{"compound": "rutile TiO2 with 2 Ti replaced by Sc and 1 oxygen vacancy in a supercell of 12 formula units", "system": "minimum-energy configuration among those sampled, fully optimized, Pm symmetry, axes as in undistorted rutile, ordered a ≤ b", "method": "PBEsol", "remark": "the same calculation in r2SCAN+rVV10 missed its lab check; the rutile cell can't hold a distortion that may lower it; the cell is polar, so this may be a frozen ferroelectric's response; undoped rutile TiO2 comes out much too soft", "soft-mode frequency along the a axis [cm-1]": 192, "soft phonon frequency for polarization along b [cm-1]": 192, "frequency of the soft mode polarized along c [cm-1]": 89, "fractional soft-mode contribution to ε_ion along a": 0.17, "soft-mode share of the b-axis lattice permittivity": 0.17, "Δε_soft/ε_ion along c": 0.36}
{"compound": "perovskite modification of SrTiO3", "system": "-0.5% biaxial strain in the (001) film plane, Cm symmetry, axes of the pseudocubic cell with a ≤ b", "method": "PBEsol", "remark": "the same calculation in r2SCAN+rVV10 missed its lab check; functionals disagree on whether it's polar; the cell is polar, so this may be a frozen ferroelectric's response; its symmetry isn't settled; r2SCAN+rVV10 missed a lab check of how strain shifts anatase's soft mode; omits the quantum motion that keeps real SrTiO3 non-polar", "soft-mode frequency along the a axis [cm-1]": 41, "soft phonon frequency for polarization along b [cm-1]": -18, "frequency of the soft mode polarized along c [cm-1]": 66, "fractional soft-mode contribution to ε_ion along a": 0.16, "soft-mode share of the b-axis lattice permittivity": 0.97, "Δε_soft/ε_ion along c": 0.10}
{"compound": "perovskite SrTiO3:Zr (1 Zr_Ti per 4 f.u.)", "system": "P1 phase, (110) film, biaxial strain of -2%, a ≤ b in pseudocubic notation", "method": "r2SCAN+rVV10", "remark": "this method missed its lab check; for one orientation of the dopants; the cell is polar, so this may be a frozen ferroelectric's response; r2SCAN+rVV10 missed a lab check of how strain shifts anatase's soft mode; omits the quantum motion that keeps real SrTiO3 non-polar", "soft-mode frequency along the a axis [cm-1]": 135, "soft phonon frequency for polarization along b [cm-1]": 135, "frequency of the soft mode polarized along c [cm-1]": 69, "fractional soft-mode contribution to ε_ion along a": 0.11, "soft-mode share of the b-axis lattice permittivity": 0.27, "Δε_soft/ε_ion along c": 0.88}
{"compound": "TiO2 in the rutile structure", "system": "-1% biaxially strained (001) layer, P42/mnm symmetry, axes in the ideal rutile setting, a ≤ b", "method": "PBEsol", "remark": "the same calculation in r2SCAN+rVV10 missed its lab check; r2SCAN+rVV10 missed a lab check of how strain shifts anatase's soft mode; undoped rutile TiO2 comes out much too soft", "soft-mode frequency along the a axis [cm-1]": 109, "soft phonon frequency for polarization along b [cm-1]": 109, "frequency of the soft mode polarized along c [cm-1]": 85, "fractional soft-mode contribution to ε_ion along a": 0.98, "soft-mode share of the b-axis lattice permittivity": 0.98, "Δε_soft/ε_ion along c": 1}